First-principles data

Q: What does PBE give for Be₃MgS₂Te₂ in R3m (remark: without LO-TO splitting)?
A: The highest phonon wavenumber at q = 0 (without LO–TO splitting) is 578 cm⁻¹.